Computed values

With DFT (r2SCAN), we obtain for Hg2 La1 Pd2 [Fmmm] a B0 of 89 GPa.

Calculations on H1 I1 Te1 Zr1 [R3m] with DFT (LDA) yield a B0 of 40 GPa.

Calculations on Au4 Mg3 Y2 [P-3m1] with DFT (PBEsol) yield a B0 of 80 GPa.

With DFT (PBEsol), we obtain for Ba3 Hf2 O9 Y1 [P-3m1] a B0 of 139 GPa.